Simulation summary

Compound, Symmetry, System, Theory, Remark, "Activation energy for Ti-vacancy-mediated diffusion at equilibrium under Ti-rich conditions, referenced to the most stable site [eV]", "Activation energy for Ti-vacancy-mediated diffusion at equilibrium under N-rich conditions, referenced to the most stable site [eV]"
Ti₂N, "P4₂/mnm, No. 136", "Sb dissolved, rich limits set by the pure elements or spontaneous vacancies, ignoring other compounds", PBEsol on r²SCAN geometries, the same calculation in r2SCAN missed its lab check; may not be converged with the cell's size; this route is in doubt, 4.48, 2.27